{"formula": "hexagonal indium mononitride", "case": "(0001) biaxial strain, ε = +1.5%", "xc": "GFN1-xTB (tight binding)", "lowest zone-centre optic mode frequency (negative when imaginary) [cm⁻¹]": 67.51}
{"formula": "cubic InAuCu2", "sg": "#216", "xc": "PET-MAD-S 1.6 (machine-learned potential)", "lowest zone-centre optic mode frequency (negative when imaginary) [cm⁻¹]": 90.76}
{"formula": "cubic titanium(IV) carbide", "case": "(001) biaxial strain, ε = +0.75%", "xc": "GFN1-xTB (tight binding)", "lowest zone-centre optic mode frequency (negative when imaginary) [cm⁻¹]": 355.8}
{"formula": "rhombohedral ordered GeS1.75Se0.25", "sg": "#160", "xc": "DFT (PBE)", "lowest zone-centre optic mode frequency (negative when imaginary) [cm⁻¹]": 74.09}
{"formula": "CoNi3Al8", "sg": "P4/mmm", "xc": "SevenNet-l3i5 (machine-learned potential)", "lowest zone-centre optic mode frequency (negative when imaginary) [cm⁻¹]": 68.87}
{"formula": "tetragonal BiLuNaI", "sg": "#123", "xc": "MACE-MPA-0 (machine-learned potential)", "lowest zone-centre optic mode frequency (negative when imaginary) [cm⁻¹]": 36.48}
{"formula": "cubic NbHfPb2O6", "sg": "#225", "xc": "MACE-MPA-0 (machine-learned potential)", "lowest zone-centre optic mode frequency (negative when imaginary) [cm⁻¹]": -117.5}
{"formula": "trigonal Al2InAs3", "sg": "#156", "xc": "DFT (r2SCAN)", "lowest zone-centre optic mode frequency (negative when imaginary) [cm⁻¹]": 51.43}
{"formula": "orthorhombic NiLi2P2O7", "sg": "#74", "xc": "PET-OMat-S (machine-learned potential)", "lowest zone-centre optic mode frequency (negative when imaginary) [cm⁻¹]": 78.27}
{"formula": "orthorhombic Ge5Si", "sg": "#44", "case": "uniaxial strain ∥ [100]: -3%, transverse dimensions constant", "xc": "GFN1-xTB (tight binding)", "lowest zone-centre optic mode frequency (negative when imaginary) [cm⁻¹]": 61.16}
{"formula": "HfNb2CN2", "sg": "I4mm", "xc": "MACE-MPA-0 (machine-learned potential)", "lowest zone-centre optic mode frequency (negative when imaginary) [cm⁻¹]": 89.42}
{"formula": "L12 AuPd3", "sg": "#221", "case": "(110) biaxial strain, ε = +1%", "xc": "DFT (PBE)", "lowest zone-centre optic mode frequency (negative when imaginary) [cm⁻¹]": 112.7}
{"formula": "rhombohedral ordered Cd0.6Hg0.4S0.6Se0.4", "sg": "#160", "xc": "DFT (r2SCAN)", "lowest zone-centre optic mode frequency (negative when imaginary) [cm⁻¹]": 16.23}
{"formula": "trigonal ordered MoS0.75SeTe0.25", "sg": "#156", "xc": "GFN1-xTB (tight binding)", "remark": "doubtful: it relaxed to a cell whose proportions differ from the given one's by over 8%", "lowest zone-centre optic mode frequency (negative when imaginary) [cm⁻¹]": 12.98}
{"formula": "trigonal HfSSe", "sg": "#156", "xc": "PBE+D3(BJ)", "lowest zone-centre optic mode frequency (negative when imaginary) [cm⁻¹]": 107.1, "relative permittivity ε_r (electronic contribution, averaged over directions)": 11.08, "measured": "HfSSe (CdI2 type, P-3m1): electronic permittivity = 9.8 (in the basal plane, 298 K, infrared reflectance)"}
{"formula": "cubic perovskite barium metatitanate", "xc": "DFT (PBEsol)", "lowest zone-centre optic mode frequency (negative when imaginary) [cm⁻¹]": -176.8, "relative permittivity ε_r (electronic contribution, averaged over directions)": 6.766, "long-wavelength index of refraction (isotropic average)": 2.601, "birefringence n_∥ − n_⊥ relative to the optic axis": 0.000, "measured": "refractive index = 2.4 (cubic perovskite, single crystal); BaTiO3 (P4mm): electronic permittivity = 5.8 (square of refractive index); BaTiO3 (tetragonal, P4mm): size of the birefringence = 0.055 (single crystal, at 589 nm, 298 K)"}
{"formula": "cubic CaF2 (calcium difluoride)", "sg": "#225", "case": "+1% [001] uniaxial strain", "xc": "PBE+D3(BJ)", "lowest zone-centre optic mode frequency (negative when imaginary) [cm⁻¹]": 242.5}
{"formula": "cubic BiTlCs2F6", "sg": "#225", "xc": "PET-OMat-S (machine-learned potential)", "lowest zone-centre optic mode frequency (negative when imaginary) [cm⁻¹]": -69.83}
{"formula": "trigonal ordered GaTe0.25Se0.5S0.25", "sg": "#156", "xc": "MACE-MPA-0+D3(BJ) (machine-learned potential)", "lowest zone-centre optic mode frequency (negative when imaginary) [cm⁻¹]": 21.73}
{"formula": "tetragonal Fe2MgB2", "sg": "#139", "xc": "PET-OMat-S (machine-learned potential)", "remark": "not the ground state", "lowest zone-centre optic mode frequency (negative when imaginary) [cm⁻¹]": 238.2}
{"formula": "CdI2-type palladium ditelluride", "case": "[1-100]–[0001] shear strain: +3.38%", "xc": "PET-OMAD-S (machine-learned potential)", "lowest zone-centre optic mode frequency (negative when imaginary) [cm⁻¹]": 72.51}
{"formula": "w-BN", "sg": "P63mc", "case": "+0.75% biaxial strain in the (0001) plane", "xc": "DFT (PBE)", "lowest zone-centre optic mode frequency (negative when imaginary) [cm⁻¹]": 471.1}
{"formula": "Mn2PdNiSb2", "sg": "P-62m", "xc": "PET-OMat-S (machine-learned potential)", "lowest zone-centre optic mode frequency (negative when imaginary) [cm⁻¹]": -27.06}
{"formula": "antiperovskite AlSc3C", "sg": "#221", "case": "in the Sc3GaC lattice", "xc": "DFT (PBE)", "lowest zone-centre optic mode frequency (negative when imaginary) [cm⁻¹]": 185.8}